Simulation summary

We ran rev-vdW-DF2 on the dissociation of adsorbed (CH₃)₃CNH₂ into adsorbed CH₃C(CH₂)(CH₃)NH₂ and H on Ru(0001) (remark: not checked against measurements) and found that its reaction energy (each species adsorbed separately) is -0.31 eV.

When the reaction Ti-O + H2O → Ti-OH + H-O of one molecule with one Ti-O bond in amorphous TiO2 (at one 1.82 Å bond picked for a low product, with the attacked Ti bonded to 5 O, and the leaving O to 2 Ti at an angle of 146° to the bond) is calculated with r2SCAN on r2SCAN+rVV10 geometries (remark: the same calculation in r2SCAN+rVV10 missed its lab check on reaction energies; a learned potential made the glass; other bonds change too; the search is unsure in glasses with a metal; the attacked bond doesn't fully break), the reaction energy (from the free gas and the empty glass, negative if favourable) is -0.59 eV.

When the dissociation of adsorbed CH₃C(CH₂)OH into adsorbed CH₃C(CH)OH and H on Mo(110) is calculated with optB88-vdW//rev-vdW-DF2 (remark: not checked against measurements), the reaction energy (each species adsorbed separately) is -0.55 eV.

We ran RPBE//rev-vdW-DF2 on the reaction TaF5* + AlI2* → TaF4* + AlFI2* on Al-terminated Al3Ta(110) (remark: this method puts whole depositions too far uphill) and found that its reaction energy (each species adsorbed separately) is -0.83 eV.

We ran RPBE//r2SCAN+rVV10 on the reaction O-Hf(MeCp)2(OMe)* → O-HfH(MeCp)2* + H2C=O (β-hydride elimination; following O-H* + Hf(MeCp)2Me(OMe) → O-Hf(MeCp)2(OMe)* + CH4; the grafted Hf is bonded to one O of the surface) on α-cristobalite SiO₂(101) with 4.9 Q3 silanols (single Si-OH) per nm² (periodic surface cell, 1.63 nm²) (remark: not checked against measurements) and found that its reaction energy (to the separated products) is 1.67 eV, its reaction energy (to the adsorbed products, before desorption) is 1.75 eV and its desorption energy of the gaseous product is -0.08 eV.

When the formation of 2 CH* from C₂H₂* on the Ru/Si termination of CsCl-type RuSi(110) is calculated with optB88-vdW//rev-vdW-DF2 (remark: not checked against measurements), the reaction energy (each species adsorbed separately) is 0.45 eV.

We ran HSE06-D3(BJ)//r2SCAN+rVV10 on the reaction WF6 → WF5* + F* (with one of the surface's OH pulled off it and onto the W in the product's settled form, so that the unit has no bond to the surface) on Cu₂O(100) model of the Cu native oxide, with 5.6 bridging OH sites per nm² (simulation cell cross-section 1.43 nm²) (remark: not checked against measurements; a product has no bond to the surface, and might desorb) and found that its reaction energy (from the separated reactants to the adsorbed products, with the surface annealed) is -0.71 eV.

When Al(CH₃)₂Cl* → Al(CH₃)₂* + Cl* on the Al-terminated θ-CuAl₂(001) surface is calculated with optB88-vdW//rev-vdW-DF2 (remark: this method puts whole depositions too far uphill), the reaction energy (each species adsorbed separately) is 0.38 eV.

We ran rev-vdW-DF2 on the reaction CH3CH(CH3)NCHCHO* + O* → CH3CH(CH3)NCHCO* + OH* on Ni(111) (remark: not checked against measurements) and found that its reaction energy (each species adsorbed separately) is -0.02 eV.

When the etch step (*N)3Si(NH2) + HCl(g) → (*N)2SiCl(NH2) + *NH (HCl breaking the Si-N back bond) on a-Si₃N₄ surface at coverages of 4.3 nm⁻² for NH₂ and 4.3 nm⁻² for NH (reacting Si initially has N nearest neighbors at 1.72, 1.75, 1.77 and 1.77 Å and loses its bond to the one at 1.77 Å, 1.16 nm² cell) is calculated with rev-vdW-DF2//r2SCAN+rVV10 (remark: not checked against measurements; its edge-sharing tetrahedra may be unusually reactive; one patch of a glass that a learned potential made; one site of one small amorphous model; the surface is metastable, as it has a lower form), the reaction energy (from the separated reactants to the product) is -0.37 eV.

We ran rev-vdW-DF2 on the dissociation of adsorbed CH₃CH₂C(O)CHCCHC into adsorbed CH₃CH₂C(O)CHCCC and H on Ir(211) (remark: not checked against measurements) and found that its reaction energy (each species adsorbed separately) is 0.17 eV.

We ran HSE06-D3(BJ)//r2SCAN+rVV10 on the reaction [C4H9O3P]H* + MoO2Cl2 → [C4H9O3P]MoO2Cl* + HCl at a full inhibitor layer of butylphosphonic acid (bound by BuPO3H2 + OH* → PC4H10O3* + H2O; 3.3 per nm²) on a-HfO₂ with a surface OH coverage of 6.7 per nm² (simulation cell cross-section 1.19 nm²) (remark: not checked against measurements; one patch of a glass that a learned potential made) and found that its reaction energy (from the separated reactants to the adsorbed products) is -0.45 eV.